First-principles data

At the PBEsol level, a (112̄0)-oriented surface of PdNi (P3m1) (6.6 Å thick film) shows a WF of 4.71 eV. At the r2SCAN-L level, the point defect P_Te in CuAlSeTe (Cc) (1-in-10 replacement) (remark: doubtful: it includes the strain energy of another functional's geometry) shows a substitution energy E_sub of 0.49 eV. At the optB88-vdW level, Pt2CuAl (P4/mmm) shows a D(E) averaged from about 0.4 eV below to about 0.4 eV above EF of 0.207 states/eV per atom. According to vdW-DF-C09, a (110)-oriented surface of Fe₂CoPd₃ (P4/mmm) (7.5 Å thick film) has a magnetic moment per atom of 1.52 μB/atom. According to r2SCAN+SOC, the (101) surface of Sc5Au4In (P4/mmm) (13.2 Å film) (remark: doubtful: it includes the strain energy of another functional's geometry) has a surface energy γ of 1.47 J m-2. According to OFR2, the point defect In_Sn in NiSnSb (R3̄m) (with 25% indium) has a D(E) averaged from about 0.4 eV below to about 0.4 eV above EF of 0.476 states/eV per atom. At the r2SCAN level, a neutral Si-on-Fe antisite in Ca3Fe3Si2SbO14 (P321) (46-atom cell) (remark: not the ground state) shows a total spin magnetic moment of the cell of 24 μB and a largest single-site spin moment (m_max) of 3.839 μB. At the HSE12s level, the point defect Ba_Ti in δ-titanium mononitride (1-in-27 replacement) shows a D(E) averaged from about 0.4 eV below to about 0.4 eV above EF of 0.305 states/eV per atom.